SnS-type SnSiSSe monolayer with Si and Se on top and Sn and S on the bottom, in a form with no polar shift, on its own relaxed lattice by DFT (PBEsol) (remark: not checked against measurements) -> energy relative to the polar form 42.22 meV per 4-atom cell